DFT results

According to DD-r2SCAN, the Re_{Ga} defect in gallium arsenide (ground-state structure at each charge state q) has an Ω_rel for q = +1 with EF at the valence-band maximum of 1.8 Å^3, a relaxation volume at charge +1, Fermi level at the bottom of the conduction band of 20.0 Å^3, a strain derivative of the defect formation energy, dE_f/dε, for biaxial tension in the (001) plane, q = +1, EF at the VBM of -9 meV/% and a dE^f/dε under [110] uniaxial tension, charge state +1, EF = EV of -5 meV/%.
According to DD-r2SCAN, a nearest-neighbor As_{Ge}–As_{Ge} pair in tetragonal germanium dioxide (ground-state structure at each charge state q) (remark: the pair may not be bound; not checked against measurements) has an Ω_rel for q = +2 with EF at the valence-band maximum of -1.1 Å^3, a relaxation volume at charge +2, Fermi level at the bottom of the conduction band of 15.7 Å^3, a strain derivative of the defect formation energy, dE_f/dε, for biaxial tension in the (001) plane, q = +2, EF at the VBM of -2 meV/% and a dE^f/dε under [100] uniaxial tension, charge state +2, EF = EV of -1 meV/%.
At the r2SCAN meta-GGA level, Ge on Al's site next to interstitial O in alpha-Al2O3 in R-3c (in its lowest form at each charge) (remark: not checked against measurements) shows an Ω_rel for q = -3 with EF at the valence-band maximum of 25.0 Å^3, a relaxation volume at charge -3, Fermi level at the bottom of the conduction band of 1.1 Å^3, a strain derivative of the defect formation energy, dE_f/dε, for biaxial tension in the (001) plane, q = -3, EF at the VBM of -950 meV/%, a rate of change of the formation energy with uniaxial-stress tensile strain along [100], q = -3, Fermi energy at the valence band edge, lowest value over orientations of -367 meV/% and an upper limit over orientations of the formation energy vs. tensile strain slope, uniaxial stress along [100], charge -3, Fermi energy at the valence band edge of -308 meV/%.
According to r2SCAN meta-GGA, a nearest-neighbor Nᵢ–P_{Si} pair in 4H-silicon carbide (ground-state structure at each charge state q) (remark: not checked against measurements) has a relaxation volume ΔV_rel of the 0 charge state of 8.3 Å^3, a dE_f/dε for biaxial strain in the (001) plane, tension positive, q = 0 of -341 meV/%, a dE_f/dε for uniaxial stress ∥ [100] (ε > 0 in tension, q = 0, min. over orientations) of -221 meV/% and a dE_f/dε for uniaxial stress ∥ [100] (ε > 0 in tension, q = 0, max. over orientations) of 33 meV/%.
At the HSE06 hybrid DFT level, a nearest-neighbor W_{Hf}–Ga_{Hf} pair in ordered Hf₀.₅Zr₀.₅O₂ in Pc (atomically ordered alloy, global-minimum geometry for each charge state q) (remark: not checked against measurements) shows a relaxation volume ΔV_rel of the 0 charge state of -5.2 Å^3.
According to DD-r2SCAN, F on O's site next to Sr on La's site in hexagonal La2O3 in P-3m1 (in its lowest form at each charge) (remark: the pair may not be bound; not checked against measurements) has an Ω_rel for q = -2 with EF at the valence-band maximum of 6.1 Å^3, a relaxation volume at charge -2, Fermi level at the bottom of the conduction band of 5.2 Å^3, a strain derivative of the defect formation energy, dE_f/dε, for biaxial tension in the (001) plane, q = -2, EF at the VBM of -150 meV/%, a rate of change of the formation energy with uniaxial-stress tensile strain along [100], q = -2, Fermi energy at the valence band edge, lowest value over orientations of -32 meV/% and an upper limit over orientations of the formation energy vs. tensile strain slope, uniaxial stress along [100], charge -2, Fermi energy at the valence band edge of -27 meV/%.
At the r2SCAN meta-GGA level, Sr on Hf's site next to a vacancy of O in HfO2 in Pca21 (in its lowest form at each charge) (remark: not checked against measurements) shows an Ω_rel for q = -2 with EF at the valence-band maximum of 11.0 Å^3, a relaxation volume at charge -2, Fermi level at the bottom of the conduction band of 7.4 Å^3, a strain derivative of the defect formation energy, dE_f/dε, for biaxial tension in the (001) plane, q = -2, EF at the VBM of -186 meV/% and a dE^f/dε under [100] uniaxial tension, charge state -2, EF = EV of -21 meV/%.
At the HSE06 hybrid DFT level, a nearest-neighbor Sc_{Mg}–F_{O} pair in magnesium oxide (ground-state structure at each charge state q) (remark: the spin is unsure; not checked against measurements) shows a relaxation volume ΔV_rel of the 0 charge state of 13.3 Å^3.
According to r2SCAN meta-GGA, a nearest-neighbor Si_{In}–Mg_{In} pair in bixbyite indium oxide in Ia-3 (ground-state structure at each charge state q) (remark: not checked against measurements) has a relaxation volume ΔV_rel of the 0 charge state of -12.5 Å^3, a lower bound over defect orientations of the formation energy change per unit tensile biaxial strain in the (001) plane, defect charge 0 of 67 meV/%, a maximum dE_f/dε over defect orientations for biaxial tensile strain in the (001) plane, charge state 0 of 178 meV/%, a dE_f/dε for uniaxial stress ∥ [110] (ε > 0 in tension, q = 0, min. over orientations) of -5 meV/% and a dE_f/dε for uniaxial stress ∥ [110] (ε > 0 in tension, q = 0, max. over orientations) of 65 meV/%.
According to HSE06 hybrid DFT, As on B's site next to Si on B's site in cubic BAs in F-43m (in its lowest form at each charge) (remark: the pair may not be bound; not checked against measurements) has an Ω_rel for q = +1 with EF at the valence-band maximum of 31.6 Å^3, a relaxation volume at charge +1, Fermi level at the bottom of the conduction band of 30.5 Å^3, a min. slope of formation energy vs. (001) biaxial tensile strain across orientational variants of the defect, q = +1, EF = VBM of -455 meV/%, a biaxial strain coefficient of the defect formation energy ((001) plane, tensile positive), highest value over all orientations, charge state +1, Fermi energy at the valence-band edge of -402 meV/%, a rate of change of the formation energy with uniaxial-stress tensile strain along [110], q = +1, Fermi energy at the valence band edge, lowest value over orientations of -261 meV/% and an upper limit over orientations of the formation energy vs. tensile strain slope, uniaxial stress along [110], charge +1, Fermi energy at the valence band edge of -186 meV/%.
According to HSEsol, a nearest-neighbor Si_{Ga}–Mg_{Ga} pair in beta-gallium oxide in C2/m (ground-state structure at each charge state q) (remark: not checked against measurements) has a relaxation volume ΔV_rel of the 0 charge state of -1.7 Å^3, a dE_f/dε for biaxial strain in the (001) plane, tension positive, q = 0 of 10 meV/% and a strain derivative of the defect formation energy under uniaxial tension along [100], charge state 0 of -8 meV/%.
At the DFT (PBEsol) level, Mg on Fe's site in bcc Fe in Im-3m (remark: the same calculation in RPBE missed its lab check) shows an Ω_rel of 3.4 Å^3, a strain derivative of the formation energy under tensile biaxial strain in the (110) plane of -58 meV/% and a strain coefficient of the formation energy for uniaxial stress along [100], tension positive of -14 meV/%.
At the r2SCAN meta-GGA level, Pd on Ga's site in CuAu-I ordered InGaAs2 in P-4m2 (an ordered alloy, in its lowest form at each charge) (remark: the spin is unsure; not checked against measurements) shows an Ω_rel for q = -1 with EF at the valence-band maximum of -2.3 Å^3, a relaxation volume at charge -1, Fermi level at the bottom of the conduction band of -17.7 Å^3, a strain derivative of the defect formation energy, dE_f/dε, for biaxial tension in the (001) plane, q = -1, EF at the VBM of -80 meV/% and a change in formation energy per unit tensile strain under uniaxial stress along [100] of the tetragonal cell, charge state -1, Fermi level at the valence band maximum of -39 meV/%.
According to HSE06 hybrid DFT, a nearest-neighbor V_{O}–Sn_{Si} pair in alpha-quartz silica in P3₂21 (ground-state structure at each charge state q) (remark: not checked against measurements) has a relaxation volume ΔV_rel of the 0 charge state of 3.1 Å^3, a dE_f/dε for biaxial strain in the (001) plane, tension positive, q = 0 of -7 meV/%, a dE_f/dε for uniaxial stress ∥ [100] (ε > 0 in tension, q = 0, min. over orientations) of -16 meV/% and a dE_f/dε for uniaxial stress ∥ [100] (ε > 0 in tension, q = 0, max. over orientations) of 3 meV/%.
According to HSE06 hybrid DFT, W on Cd's site in zinc-blende CdTe in F-43m (in its lowest form at each charge) (remark: not checked against measurements) has an Ω_rel for q = +1 with EF at the valence-band maximum of -3.0 Å^3, a relaxation volume at charge +1, Fermi level at the bottom of the conduction band of 10.8 Å^3, a strain derivative of the defect formation energy, dE_f/dε, for biaxial tension in the (001) plane, q = +1, EF at the VBM of 5 meV/%, a rate of change of the formation energy with uniaxial-stress tensile strain along [110], q = +1, Fermi energy at the valence band edge, lowest value over orientations of -9 meV/% and an upper limit over orientations of the formation energy vs. tensile strain slope, uniaxial stress along [110], charge +1, Fermi energy at the valence band edge of 14 meV/%.
At the HSE06 hybrid DFT level, vanadium (V, which isn't a vacancy) on Zr's site in monoclinic ZrO2 in P21/c (in its lowest form at each charge) (remark: not checked against measurements) shows an Ω_rel for q = -1 with EF at the valence-band maximum of -3.7 Å^3 and a relaxation volume at charge -1, Fermi level at the bottom of the conduction band of -3.2 Å^3.
At the DD-r2SCAN level, the Ni_{Hf} defect in hafnon (hafnium silicate) (ground-state structure at each charge state q) (remark: not checked against measurements) shows a relaxation volume ΔV_rel of the 0 charge state of 1.3 Å^3.
At the r2SCAN meta-GGA level, a nearest-neighbor N_{Ge}–Ga_{Ge} pair in germanium (ground-state structure at each charge state q) shows an Ω_rel for q = -1 with EF at the valence-band maximum of -21.8 Å^3, a relaxation volume at charge -1, Fermi level at the bottom of the conduction band of -29.2 Å^3, a strain derivative of the defect formation energy, dE_f/dε, for biaxial tension in the (001) plane, q = -1, EF at the VBM of 127 meV/%, a rate of change of the formation energy with uniaxial-stress tensile strain along [110], q = -1, Fermi energy at the valence band edge, lowest value over orientations of 54 meV/% and an upper limit over orientations of the formation energy vs. tensile strain slope, uniaxial stress along [110], charge -1, Fermi energy at the valence band edge of 71 meV/%.
At the HSE06 hybrid DFT level, a nearest-neighbor V_{O}–N_{O} pair in zircon (ZrSiO₄) (lowest-energy state along the hop path) (remark: a rival form or path lies close; not checked against measurements) shows an Ω_rel for q = -1 with EF at the valence-band maximum of -0.3 Å^3 and a relaxation volume at charge -1, Fermi level at the bottom of the conduction band of -4.7 Å^3.
According to DD-r2SCAN, Rh on Sn's site in rutile SnO2 in P42/mnm (in its lowest form at each charge) (remark: not checked against measurements) has an Ω_rel for q = -1 with EF at the valence-band maximum of -1.7 Å^3, a relaxation volume at charge -1, Fermi level at the bottom of the conduction band of -10.3 Å^3, a strain derivative of the defect formation energy, dE_f/dε, for biaxial tension in the (001) plane, q = -1, EF at the VBM of 27 meV/% and a dE^f/dε under [100] uniaxial tension, charge state -1, EF = EV of 5 meV/%.
According to r2SCAN meta-GGA, the Rh_{Ta} defect in rocksalt tantalum carbide in Fm-3m (remark: not checked against measurements) has an Ω_rel of -0.6 Å^3, a strain derivative of the formation energy under tensile biaxial strain in the (001) plane of 22 meV/% and a strain coefficient of the formation energy for uniaxial stress along [100], tension positive of 9 meV/%.
According to r2SCAN meta-GGA, a nearest-neighbor Si_{Al}–Li_{Al} pair in aluminum nitride (ground-state structure at each charge state q) (remark: the spin is unsure; not checked against measurements) has an Ω_rel for q = +1 with EF at the valence-band maximum of 0.6 Å^3, a relaxation volume at charge +1, Fermi level at the bottom of the conduction band of 7.3 Å^3, a strain derivative of the defect formation energy, dE_f/dε, for biaxial tension in the (001) plane, q = +1, EF at the VBM of 51 meV/%, a rate of change of the formation energy with uniaxial-stress tensile strain along [100], q = +1, Fermi energy at the valence band edge, lowest value over orientations of 5 meV/% and an upper limit over orientations of the formation energy vs. tensile strain slope, uniaxial stress along [100], charge +1, Fermi energy at the valence band edge of 45 meV/%.
At the HSE06 hybrid DFT level, a nearest-neighbor V_{O}–Si_{Al} pair in rhombohedral perovskite lanthanum aluminate (ground-state structure at each charge state q) (remark: rough, as the host's stress is far from linear; the pair may not be bound; not checked against measurements) shows an Ω_rel for q = +3 with EF at the valence-band maximum of -1.1 Å^3, a relaxation volume at charge +3, Fermi level at the bottom of the conduction band of -5.4 Å^3, a strain derivative of the defect formation energy, dE_f/dε, for biaxial tension in the (001) plane, q = +3, EF at the VBM of 50 meV/%, a rate of change of the formation energy with uniaxial-stress tensile strain along [100], q = +3, Fermi energy at the valence band edge, lowest value over orientations of -3 meV/% and an upper limit over orientations of the formation energy vs. tensile strain slope, uniaxial stress along [100], charge +3, Fermi energy at the valence band edge of 19 meV/%.
At the HSE06 hybrid DFT level, a nearest-neighbor S_{N}–Be_{B} pair in zincblende boron nitride (ground-state structure at each charge state q) (remark: not checked against measurements) shows a relaxation volume ΔV_rel of the 0 charge state of 11.1 Å^3, a dE_f/dε for biaxial strain in the (001) plane, tension positive, q = 0 of -437 meV/%, a dE_f/dε for uniaxial stress ∥ [110] (ε > 0 in tension, q = 0, min. over orientations) of -236 meV/% and a dE_f/dε for uniaxial stress ∥ [110] (ε > 0 in tension, q = 0, max. over orientations) of -205 meV/%.